NiCoZr2Si2 [No. 12], [100] axis strained uniaxially by +0.75%
functional: r²SCAN
d_max from Co to its first coordination shell: 2.544 angstrom
average transverse strain: -0.156 %

BiK2SbO4 [No. 5]
functional: RS-DDH
calculated smallest valence-to-conduction band gap at the same k-point: 3.514 eV

TiAlV2Pd12 [I4/mmm]
functional: PBEsol
N(E) within ~0.4 eV of EF: 0.703 states/eV per atom
maximum local spin moment: 0.910 μ_B

Sr4Li4As3P [No. 6], under an applied pressure of 1 GPa
functional: PBEsol
cell volume per atom: 21.7 Å³/atom